Relaxed structures from a DFT study of B on Mg's site next to Na on Mg's site in MgO (Fm-3m)

They can include metastable forms, forms that only their symmetry keeps from distorting, and reference structures, such as a clean host or a free molecule. Many lattices were held, and may come from another functional. Learned potentials proposed many of the starting structures, and made any amorphous part.

A supercell with the defect (1 B, 37 Mg, 1 Na and 39 O atoms, charge -1, net moment 1 μB), relaxed in r2SCAN:
78
Lattice="-6.3057 4.2038 -6.3057 4.2038 6.3057 -6.3057 6.3057 -4.2038 -6.3057" pbc="T T T"
O 4.191 4.201 -14.752
Mg 2.093 4.221 -14.728
O 2.102 6.295 -14.694
Mg 4.185 6.308 -14.716
Mg 6.298 4.219 -14.644
O -0.27 2.106 -12.722
O 8.4 1.898 -12.615
Mg 2.142 2.13 -12.621
O 4.201 2.081 -12.612
Mg 10.416 2.106 -12.625
Mg 6.378 2.179 -12.612
O 2.199 4.196 -12.606
Mg 4.174 4.205 -12.606
O 6.113 4.208 -12.616
Na 0.051 4.266 -12.618
Mg 2.085 6.295 -12.607
O 0.002 6.429 -12.603
Mg -0.012 8.442 -12.608
Mg 6.339 0.021 -10.553
Mg 8.407 2.17 -10.579
Mg 6.373 4.209 -10.57
O -0.011 0.023 -10.526
Mg 2.075 0.015 -10.518
O 4.19 0.005 -10.528
O 8.43 -0.042 -10.516
Mg -0.082 2.13 -10.5
O 2.062 2.101 -10.543
Mg 4.22 2.129 -10.534
O 6.312 2.122 -10.528
Mg -2.071 4.124 -10.497
Mg 2.077 4.2 -10.502
O 4.186 4.204 -10.481
O -2.084 6.261 -10.538
Mg 0.007 6.298 -10.503
O 2.098 6.336 -10.473
Mg 4.202 6.286 -10.513
Mg -2.105 8.416 -10.51
O 0.023 8.43 -10.469
O -0.002 4.204 -10.396
O -2.1 2.105 -10.316
Mg 6.363 -2.068 -8.477
O 6.32 0.018 -8.547
Mg 4.238 0.057 -8.478
O 2.107 0.003 -8.424
Mg -2.11 2.1 -8.355
O 0.018 2.087 -8.37
Mg 2.094 2.089 -8.414
O 4.21 2.093 -8.41
Mg 6.332 2.111 -8.415
Mg -4.204 4.196 -8.408
O -2.11 4.227 -8.369
Mg 0.007 4.201 -8.374
O 2.117 4.168 -8.408
Mg 4.212 4.208 -8.417
O 6.288 4.223 -8.395
O -4.204 6.303 -8.404
Mg -2.084 6.306 -8.403
O 0.023 6.337 -8.395
Mg 2.109 6.294 -8.332
O 4.291 -2.013 -8.243
B 4.583 -1.723 -6.698
O 4.205 -0.271 -6.416
Mg 2.103 -0.085 -6.319
O -0.019 0.02 -6.301
O 2.157 2.047 -6.309
O -2.108 2.122 -6.294
Mg 0.008 2.08 -6.306
Mg 4.254 2.142 -6.316
Mg 2.11 4.145 -6.302
O -4.253 4.243 -6.305
Mg -2.092 4.224 -6.306
O -0.004 4.167 -6.303
O 4.217 4.198 -6.301
O 2.123 -0.002 -4.216
Mg -2.099 2.114 -4.242
O 0.001 2.085 -4.221
Mg 2.133 2.077 -4.22
O -0.003 0.016 -2.114

A supercell with the defect (1 B, 37 Mg, 1 Na and 39 O atoms, charge -1, net moment 1 μB), relaxed in HSE06:
78
Lattice="-6.3057 4.2038 -6.3057 4.2038 6.3057 -6.3057 6.3057 -4.2038 -6.3057" pbc="T T T"
O 4.191 4.201 -14.754
Mg 2.093 4.221 -14.729
O 2.102 6.294 -14.692
Mg 4.184 6.308 -14.715
Mg 6.296 4.22 -14.643
O -0.283 2.106 -12.725
O 8.4 1.893 -12.615
Mg 2.145 2.129 -12.621
O 4.202 2.081 -12.611
Mg 10.413 2.107 -12.625
Mg 6.38 2.182 -12.612
O 2.2 4.195 -12.605
Mg 4.172 4.206 -12.606
O 6.109 4.209 -12.615
Na 0.052 4.266 -12.617
Mg 2.085 6.296 -12.607
O 0.002 6.431 -12.603
Mg -0.013 8.443 -12.609
Mg 6.34 0.022 -10.554
Mg 8.407 2.173 -10.581
Mg 6.375 4.21 -10.571
O -0.012 0.024 -10.526
Mg 2.074 0.016 -10.518
O 4.189 0.004 -10.528
O 8.431 -0.045 -10.516
Mg -0.084 2.13 -10.499
O 2.061 2.101 -10.545
Mg 4.221 2.13 -10.535
O 6.313 2.123 -10.529
Mg -2.07 4.122 -10.497
Mg 2.077 4.2 -10.5
O 4.185 4.204 -10.48
O -2.082 6.26 -10.539
Mg 0.007 6.299 -10.501
O 2.098 6.337 -10.472
Mg 4.202 6.285 -10.514
Mg -2.105 8.417 -10.511
O 0.024 8.431 -10.468
O -0.002 4.205 -10.392
O -2.1 2.105 -10.311
O 6.32 0.019 -8.551
Mg 6.364 -2.068 -8.478
Mg 4.24 0.058 -8.479
O 2.106 0.003 -8.425
Mg -2.11 2.1 -8.354
O 0.019 2.086 -8.368
Mg 2.093 2.089 -8.415
O 4.21 2.093 -8.409
Mg 6.332 2.112 -8.416
Mg -4.203 4.195 -8.407
O -2.111 4.229 -8.368
Mg 0.007 4.201 -8.372
O 2.118 4.166 -8.408
Mg 4.213 4.208 -8.417
O 6.287 4.223 -8.395
O -4.204 6.302 -8.403
Mg -2.083 6.306 -8.403
O 0.024 6.338 -8.394
Mg 2.109 6.293 -8.33
O 4.292 -2.011 -8.231
B 4.582 -1.723 -6.71
O 4.206 -0.283 -6.418
Mg 2.105 -0.086 -6.32
O -0.02 0.021 -6.3
O 2.159 2.045 -6.309
O -2.109 2.123 -6.294
Mg 0.009 2.08 -6.306
Mg 4.255 2.145 -6.316
Mg 2.111 4.144 -6.301
O -4.255 4.244 -6.305
Mg -2.091 4.225 -6.306
O -0.004 4.166 -6.303
O 4.218 4.198 -6.3
O 2.124 -0.002 -4.216
Mg -2.1 2.114 -4.246
O 0 2.085 -4.221
Mg 2.134 2.076 -4.221
O -0.003 0.016 -2.115

A supercell with the defect (1 B, 37 Mg, 1 Na and 39 O atoms, charge -1, net moment 1 μB), relaxed in PBEsol:
78
Lattice="-6.3057 4.2038 -6.3057 4.2038 6.3057 -6.3057 6.3057 -4.2038 -6.3057" pbc="T T T"
O 4.193 4.202 -14.752
Mg 2.093 4.221 -14.727
O 2.102 6.294 -14.696
Mg 4.186 6.308 -14.717
Mg 6.297 4.218 -14.645
O -0.295 2.097 -12.712
O 8.4 1.908 -12.615
Mg 2.147 2.13 -12.621
O 4.206 2.082 -12.612
Mg 10.418 2.104 -12.624
Mg 6.377 2.177 -12.612
O 2.198 4.197 -12.605
Mg 4.177 4.206 -12.607
O 6.123 4.207 -12.615
Na 0.049 4.264 -12.616
Mg 2.085 6.296 -12.608
O 0.003 6.43 -12.603
Mg -0.01 8.445 -12.61
Mg 6.337 0.021 -10.552
Mg 8.407 2.168 -10.577
Mg 6.372 4.208 -10.569
O -0.008 0.023 -10.526
Mg 2.076 0.015 -10.518
O 4.189 0.003 -10.528
O 8.43 -0.039 -10.515
Mg -0.08 2.13 -10.502
O 2.062 2.102 -10.544
Mg 4.221 2.13 -10.533
O 6.31 2.119 -10.526
Mg -2.071 4.125 -10.5
Mg 2.078 4.202 -10.502
O 4.188 4.206 -10.482
O -2.083 6.262 -10.539
Mg 0.008 6.299 -10.504
O 2.1 6.339 -10.472
Mg 4.204 6.287 -10.515
Mg -2.104 8.417 -10.51
O 0.025 8.43 -10.468
O -0.001 4.206 -10.397
O -2.1 2.104 -10.326
Mg 6.366 -2.072 -8.477
O 6.314 0.013 -8.542
Mg 4.235 0.058 -8.477
O 2.108 0.003 -8.424
Mg -2.109 2.1 -8.359
O 0.019 2.088 -8.372
Mg 2.094 2.091 -8.416
O 4.209 2.096 -8.409
Mg 6.331 2.111 -8.414
Mg -4.202 4.196 -8.41
O -2.11 4.228 -8.372
Mg 0.007 4.202 -8.375
O 2.118 4.17 -8.408
Mg 4.213 4.21 -8.417
O 6.288 4.223 -8.398
O -4.201 6.303 -8.404
Mg -2.082 6.307 -8.406
O 0.023 6.337 -8.397
Mg 2.109 6.292 -8.333
O 4.282 -2.023 -8.208
B 4.58 -1.728 -6.704
O 4.196 -0.3 -6.404
Mg 2.101 -0.082 -6.319
O -0.018 0.02 -6.302
O 2.158 2.047 -6.31
O -2.107 2.123 -6.297
Mg 0.01 2.082 -6.308
Mg 4.254 2.147 -6.316
Mg 2.109 4.147 -6.302
O -4.253 4.244 -6.306
Mg -2.092 4.225 -6.308
O -0.004 4.17 -6.304
O 4.218 4.201 -6.301
O 2.123 0 -4.217
Mg -2.099 2.114 -4.249
O 0 2.086 -4.222
Mg 2.133 2.079 -4.22
O -0.001 0.018 -2.115

A supercell with the defect (1 B, 37 Mg, 1 Na and 39 O atoms, charge -1, net moment 1 μB), relaxed in RPBE:
78
Lattice="-6.3057 4.2038 -6.3057 4.2038 6.3057 -6.3057 6.3057 -4.2038 -6.3057" pbc="T T T"
O 4.194 4.201 -14.751
Mg 2.093 4.221 -14.726
O 2.103 6.295 -14.697
Mg 4.187 6.307 -14.718
Mg 6.302 4.217 -14.644
O -0.276 2.1 -12.71
O 8.399 1.911 -12.614
Mg 2.136 2.13 -12.621
O 4.204 2.081 -12.613
Mg 10.419 2.105 -12.623
Mg 6.376 2.175 -12.612
O 2.198 4.197 -12.606
Mg 4.178 4.204 -12.608
O 6.127 4.206 -12.614
Na 0.051 4.266 -12.616
Mg 2.086 6.297 -12.607
O 0.003 6.429 -12.604
Mg -0.01 8.445 -12.608
Mg 6.336 0.022 -10.552
Mg 8.407 2.167 -10.577
Mg 6.372 4.207 -10.57
O -0.008 0.021 -10.525
Mg 2.076 0.014 -10.517
O 4.189 0.003 -10.527
O 8.43 -0.038 -10.515
Mg -0.08 2.13 -10.507
O 2.061 2.102 -10.544
Mg 4.218 2.129 -10.533
O 6.309 2.118 -10.525
Mg -2.072 4.125 -10.505
Mg 2.079 4.204 -10.503
O 4.189 4.205 -10.482
O -2.084 6.26 -10.539
Mg 0.007 6.298 -10.504
O 2.101 6.338 -10.471
Mg 4.205 6.286 -10.514
Mg -2.103 8.415 -10.512
O 0.025 8.428 -10.467
O -0.001 4.206 -10.4
O -2.101 2.103 -10.331
Mg 6.363 -2.07 -8.474
O 6.316 0.015 -8.541
Mg 4.235 0.056 -8.475
O 2.109 0.003 -8.424
Mg -2.108 2.101 -8.36
O 0.018 2.088 -8.374
Mg 2.093 2.092 -8.417
O 4.208 2.094 -8.409
Mg 6.33 2.112 -8.415
Mg -4.202 4.196 -8.411
O -2.11 4.227 -8.373
Mg 0.006 4.203 -8.376
O 2.118 4.171 -8.409
Mg 4.213 4.209 -8.415
O 6.289 4.223 -8.399
O -4.203 6.304 -8.403
Mg -2.083 6.306 -8.406
O 0.022 6.335 -8.398
Mg 2.109 6.296 -8.333
O 4.282 -2.023 -8.225
B 4.576 -1.731 -6.691
O 4.198 -0.28 -6.402
Mg 2.101 -0.081 -6.318
O -0.018 0.02 -6.302
O 2.156 2.046 -6.31
O -2.107 2.123 -6.295
Mg 0.009 2.083 -6.308
Mg 4.252 2.135 -6.316
Mg 2.11 4.147 -6.303
O -4.254 4.244 -6.306
Mg -2.095 4.224 -6.307
O -0.004 4.172 -6.305
O 4.218 4.199 -6.301
O 2.121 0.001 -4.216
Mg -2.098 2.113 -4.239
O 0 2.087 -4.221
Mg 2.131 2.08 -4.219
O -0.001 0.018 -2.114
